DFT results

We ran r2SCAN+rVV10//rev-vdW-DF2 on CH$_{2}$CH* decomposition to CH$_{2}$* and CH* over the N-terminated (10-11) facet of epsilon-TaN (remark: the same calculation in rev-vdW-DF2 missed its lab check) and found that its intrinsic activation energy of the surface step, from the adsorbed reactant is 1.28 eV.

We ran r2SCAN+rVV10 on FNO on hydroxylated α-cristobalite SiO$_{2}$(101) with 4.9 Q3 silanols per nm² (coverage 0.61 per nm², intact) and found that its shortest O-H···F hydrogen bond length, from surface H to acceptor F is 1.73 angstrom, its largest-magnitude change in F-N bond length on adsorption (signed) is 0.178 angstrom and its largest-magnitude change in N-O bond length on adsorption (signed) is -0.024 angstrom.

We ran r2SCAN+rVV10 on W(CO)6 adsorbed on bare amorphous InGaZnO4 (coverage 0.86 per nm², intact) (remark: one small patch, and a learned potential made the glass; a bond of the surface opens) and found that its surface distortion energy is 3.84 eV, its E$_{def}$(adsorbate) is 2.37 eV, its interaction energy of the strained adsorbate and surface in the distortion/interaction analysis is -7.61 eV and its non-local dispersion part of the adsorption energy is -0.70 eV.

When substitutional Al on the Zr site in HfZrO$_{4}$ (HZO) [P2$_{1}$, monoclinic] (an ordered alloy) is calculated with HSE06 (remark: not checked against measurements), the upper limit of the stable charge-state range is 1 e and the q$_{min}$ (lowest stable charge state) is -1 e.

We ran optB88-vdW//r2SCAN+rVV10 on the reaction O-[C4H12NSi]* + WF6 → O-WF5* + [C4H12NSi]F at a full inhibitor layer of bis(dimethylamino)dimethylsilane (bound by SiMe2(NMe2)2 + H* → SiC4H12N* + C2H7N; 1.8 per nm²) on a-Al$_{2}$O$_{3}$ with an OH site density of 7.2 sites/nm² (1.11 nm² cell) (remark: not checked against measurements; an unconfirmed saddle; one patch of a glass that a learned potential made; the slab has a lower form) and found that its E$_{TS}$ − E(separated reactants) is 0.81 eV and its activation energy E$_{a}$ referenced to the adsorbed state is 1.30 eV.

When the reaction SiMe3(NHSiMe3) → C6H18NSi2* + H* (by C-H scission, with the H going to the surface's N; SiMe3(NHSiMe3) = hexamethyldisilazane) on clean TiN(100) (1.16 nm² cell, gas at 10 Pa) is calculated with transition-state theory on r2SCAN+rVV10 (remark: this method missed its lab check on sticking probabilities; with estimated vibrations), the log10 of the prefactor of the reaction from the adsorbed state in s⁻¹ at 250 °C is 11.4 and the log10 of the forward rate constant from the adsorbed state (s⁻¹) at 250 °C is 1.9.

We ran RPBE//rev-vdW-DF2 on the reaction Rh(cod)Cp(g) + 13/4 chd(g) → Rh(s) + 65/12 C6H6(g) + 21/4 H2(g) (chd: 1,3-cyclohexadiene, cod: 1,5-cyclooctadiene) (remark: this method missed its lab check, putting depositions too far uphill) and found that its ZPE-uncorrected reaction energy (electronic energies only) is -1.53 eV, its ΔG$_{rxn}$ (200 °C, each gas at 1 bar) is -6.48 eV, its ΔG$_{rxn}$ (300 °C, each gas at 1 bar) is -7.28 eV and its ΔG$_{rxn}$ (400 °C, each gas at 1 bar) is -8.10 eV.

We ran rev-vdW-DF2 on the reaction H2* → 2 H* on Si-terminated CoSi2(111) precovered with 16.1 Si per nm² (1.12 nm² cell) (remark: not checked against measurements) and found that its reaction energy at infinite separation of the adsorbed species is -0.74 eV.

When the gas-phase dissociative ionization e⁻ + NEt → C2H5⁺ + N + 2 e⁻ (parent molecule: ethylnitrene) is calculated with ωB97M-V//ωB97X-D3(BJ) (remark: not checked against measurements), the 0 K thermochemical limit for the reaction is 11.18 eV.

When polar orthorhombic (Pca21) ZrO2 with Ti on 12.5% of the cation sites ((111) film at +2% biaxial strain, one quasi-random Zr28Ti4O64 cell, single domain, axis 1 the long one and 3 along the polarization as counted from fluorite) is calculated with r2SCAN (remark: not checked against measurements; the polar phase is strongly distorted), the out-of-plane d$_{33}$,f of a substrate-clamped film is -2.07 pm/V.

When a shorted capacitor of wurtzite Al0.67Sc0.33N (0001) between Pt(001) electrodes (8 cation planes thick, ordered alloy with zigzag chains of the rarer cation, fcc Pt strained to fit the film, abrupt single-domain model) is calculated with LDA on r2SCAN+rVV10 geometries (remark: the same calculation in r2SCAN+rVV10 missed its lab check; the electrode is strained by up to 5.8%; includes any change in the interface's bonding), the electron barrier with polarization pointing away from the electrode minus that with it pointing toward the electrode is -0.17 eV.

We ran RPBE//r2SCAN+rVV10 on the reaction S(surface) + O2(g) → 2 O(surface) + 1/2 S2(g) on single layer of MoS$_{2}$ in which 0.7 sulfur atoms per nm² have each been exchanged for 2 O (1.40 nm² cell) (remark: not checked against measurements) and found that its average reaction energy from zero to this coverage is -0.96 eV.

When an adlayer of atomic Mo on Mo/N-terminated β-Mo2N(001) (1.08 nm² cell) is calculated with rev-vdW-DF2 (remark: the surface itself rearranges; lies above a mixture of thinner and denser layers in rev-vdW-DF2), the eΦ at an adsorbate coverage of 7.4 per nm² is 4.52 eV and the average net Bader charge on each adsorbate at 7.4 nm^-2 is 0.11 e.

We ran LAK on the Ni-Sn compound Ni$_{3}$Sn [Pmmn, orthorhombic] (with the a axis shorter than b) (remark: not checked against measurements) and found that its areal ballistic conductance for transport normal to the (001) plane is 0.747 ×10¹⁵ S/m², its areal ballistic conductance for transport normal to the (100) plane is 0.761 ×10¹⁵ S/m², its areal ballistic conductance for transport normal to the (010) plane is 0.669 ×10¹⁵ S/m², its areal ballistic conductance for transport normal to the (110) plane is 0.753 ×10¹⁵ S/m², its areal ballistic conductance for transport normal to the (101) plane is 0.800 ×10¹⁵ S/m² and its areal ballistic conductance for transport normal to the (011) plane is 0.695 ×10¹⁵ S/m².

We ran detailed balance with unit sticking on rev-vdW-DF2 on CH$_{3}$CCH adsorbed on the (131) surface of C54-phase TiSi$_{2}$ with mixed Si/Ti termination (lattice parameters a < b < c) (remark: this method missed its lab check on binding energies) and found that its base-10 logarithm of the desorption rate constant in s⁻¹ at 200 °C is -11.1, its base-10 logarithm of the desorption rate constant in s⁻¹ at 300 °C is -6.1 and its base-10 logarithm of the desorption rate constant in s⁻¹ at 400 °C is -2.6.

We ran r2SCAN+rVV10//rev-vdW-DF2 on the bond scission of adsorbed C$_{2}$H$_{2}$ that gives CHC* and H* on ruthenium (10-15) (remark: not checked against measurements) and found that its reaction energy at infinite separation of the adsorbed species is -0.57 eV.

We ran scalar-relativistic r2SCAN on an isolated neutral Ba–Bi atom pair (lowest electronic state found, spin-unrestricted) and found that its net number of unpaired electrons at 0.4 Å is 1, its net number of unpaired electrons at 0.45 Å is 1, its net number of unpaired electrons at 0.5 Å is 1, its net number of unpaired electrons at 0.6 Å is 1, its net number of unpaired electrons at 0.8 Å is 1 and its net number of unpaired electrons at 0.9 Å is 5.

When gaseous GaEtCl2 (name: dichloro(ethyl)gallium) is calculated with B2GP-PLYP-D3(BJ)//ωB97X-D3(BJ) (remark: not checked against measurements), the adiabatic ionization energy is 9.67 eV, the electron affinity E(optimized neutral) − E(optimized anion) is 1.12 eV and the E(neutral) − E(anion) at the anion's equilibrium geometry is 2.28 eV.

When Ru substituting for Al at the coincidence interface of RuAl(110) with Ti-terminated TiN(111) (one antisite atom per 1.64 nm², matched at 13:21 surface cells, rotated by 11.3°, TiN strained by 1.7% and -1.2%) is calculated with r2SCAN (remark: this method missed its lab check; an idealized interface, with no sites tried inside the TiN; the conductor would break within itself first), the Rice–Wang ΔW$_{sep}$ per antisite atom, antisite on the TiN fracture surface (negative = embrittling) is 1.84 eV and the change in the ideal work of separation per unit area, antisite on the TiN fracture surface is 0.18 J/m2.

We ran r2SCAN ΔSCF on r2SCAN+rVV10 geometries on a C atom (in C4H10AlO; bonded to 3 H and Al) of reacted AlMe2(OiPr) (split into C4H10AlO (on Al and Ru) and CH3 (on Ru)) on bare RuAl(110) (coverage 1.00 per nm²) (remark: not checked against measurements; other products may be lower; the hole is probably overscreened in this small cell) and found that its C 1s core-electron binding energy shift (ΔCEBE) from C bonded to 3 H and Al in an isolated AlMe2(OiPr) molecule, with the adsorbate-free slab's work function added is -1.27 eV and its final-state (screening) part of the C 1s shift (relative to C bonded to 3 H and Al in gaseous AlMe2(OiPr), after adding the adsorbate-free surface's work function) is -1.87 eV.

When substitutional Si on the O site in rhombohedral lithium niobate [R3c, rhombohedral] is calculated with DD-RSH-CAM, the (+4/+3) charge transition level above the VBM is 4.96 eV, the (+4/+3) charge transition level below the CBM is 1.33 eV, the (+3/+1) charge transition level above the VBM is 5.06 eV, the (+3/+1) charge transition level below the CBM is 1.23 eV, the (+1/-1) charge transition level above the VBM is 5.47 eV and the (+1/-1) charge transition level below the CBM is 0.82 eV.

When gaseous OsOCl4 (name: tetrachlorooxoosmium) is calculated with ωB97M-V//ωB97X-D3(BJ), the osmium 5d content of the orbital containing the added electron in the relaxed negative ion is 53 %, the oxygen 2p content of the orbital containing the added electron in the relaxed negative ion is 29 %, the chlorine 3p content of the orbital containing the added electron in the relaxed negative ion is 17 % and the RMS radius of the excess-electron orbital in the relaxed anion is 1.6 angstrom.

We ran r2SCAN on a Zn atom (bonded to 4 O; 3.26 Å from the defect) at interstitial H (charge -1; as H on metal; nearest metals Ga at 1.6 Å, Zn at 2.4 Å, Ga at 3.0 Å, Ga at 3.2 Å and Zn at 3.3 Å) in a-Ga-Zn-O (cation ratio Ga:Zn = 1:1) (remark: not checked against measurements; a learned potential made the glass; usually not the lowest form at this charge; without the cell's charged background, about 0.2 eV higher per unit of positive charge; with the core hole its sign may differ) and found that its Zn 1s binding energy shift in the initial-state approximation, relative to the Zn mean in the pristine film is -0.12 eV and its Zn 1s binding energy shift in the initial-state approximation, relative to the same atom without the defect is 0.19 eV.

When an isolated pair of neutral Be and Al atoms (lowest electronic state found, spin-unrestricted) is calculated with scalar-relativistic r2SCAN, the net number of unpaired electrons at 0.25 Å is 1, the net number of unpaired electrons at 0.3 Å is 3, the net number of unpaired electrons at 0.35 Å is 3, the net number of unpaired electrons at 0.4 Å is 3, the net number of unpaired electrons at 0.45 Å is 3 and the net number of unpaired electrons at 0.5 Å is 3.

We ran r2SCAN+rVV10 on rescaled rev-vdW-DF2 geometries on Sn in place of one Co atom 3.0 Å below the Co/Si-terminated CoSi(100) surface (remark: the same calculation in rev-vdW-DF2 missed its lab check on pure metals; the slab may have a lower magnetic state; the clean slab may be magnetic; metastable, as a structure with a displaced host atom lies over 1 eV lower) and found that its substitution energy (Sn taken from solid α-Sn, Co returned to ferromagnetic solid Co) is 4.13 eV.

When the reaction Y-O + H2O → Y-OH + H-O of one molecule with one Y-O bond in glassy Y$_{2}$Si$_{2}$O$_{7}$ (at one 2.32 Å bond picked for a low transition state, with the attacked Y bonded to 8 O, and the leaving O to 1 Si and 2 Y at angles of 100° and 163° to the bond) is calculated with r2SCAN on r2SCAN+rVV10 geometries (remark: barely checked against measurements; a learned potential made the glass; other bonds change too; probably about 0.2 eV too low, to judge by coupled cluster on molecules; the search is unsure in glasses with a metal; the attacked bond doesn't fully break), the reaction barrier measured from the free molecule and the empty glass is -0.88 eV and the E$_{act}$ with respect to the molecule's most favorable state next to the bond is 0.60 eV.

We ran r2SCAN on the Au-Cd compound Au$_{3}$Cd [Pm-3m, cubic] (remark: not checked against measurements) and found that its areal ballistic conductance for transport normal to the (001) plane is 0.835 ×10¹⁵ S/m², its areal ballistic conductance for transport normal to the (110) plane is 0.875 ×10¹⁵ S/m², its areal ballistic conductance for transport normal to the (111) plane is 0.848 ×10¹⁵ S/m² and its average Sharvin conductance per unit area over all plane orientations is 0.851 ×10¹⁵ S/m².

When Y adatom on a free-standing 1H-MoTe$_{2}$ monolayer with a V_Te2 column vacancy (top and bottom Te of the same column missing) (where it lands) is calculated with r2SCAN+rVV10 (remark: this method missed its lab check), the out-of-plane distance from the center plane of the sheet is 2.25 angstrom.

We ran RPBE//rev-vdW-DF2 on decomposition of adsorbed CCHCHCHCHC to adsorbed CHCHCHC and adsorbed CHC on the Mo(110) surface and found that its intrinsic activation energy of the surface step, from the adsorbed reactant is 0.58 eV.

When silver as a solute on the (111) face of Ni (nickel) [Fm-3m, cubic] (unreconstructed, with the B step (close-packed, with a triangular microfacet), on the vicinal (332) surface with terraces 11.3 Å wide, one Ag per 7.3 Å of step, with Ag as an adatom on the terrace, in an hcp hollow) is calculated with PBEsol, the z − z(unrelaxed terrace) is 2.05 angstrom and the minimum Ag-Ni distance is 2.53 angstrom.

When the gas-phase reaction MoCpH(CO)3 + H2 → MoH2(CO)3 + CpH is calculated with r2SCAN-D4//PBE0-D3(BJ) (remark: not checked against measurements), the enthalpy change of the reaction at 298 K is 312.2 kJ/mol.

We ran r2SCAN on substitutional V on the Si site at the C core of the basal 30° Shockley partial dislocation in SiC (silicon carbide) [P6$_{3}$mc, hexagonal] (4H polytype, Burgers vector 1/3⟨1-100⟩, line along ⟨11-20⟩, glide plane (0001), core structure: glide set, with its core atoms paired along the line, one defect per 12.3 Å of line) (remark: this method missed its lab check in Si) and found that its E$_{b}$ to the dislocation (q = 0, E$_{b}$ > 0 attractive) is 0.79 eV, its E$_{b}$ to the dislocation (q = +1, E$_{b}$ > 0 attractive) is 0.41 eV and its E$_{b}$ to the dislocation (q = -1, E$_{b}$ > 0 attractive) is 1.13 eV.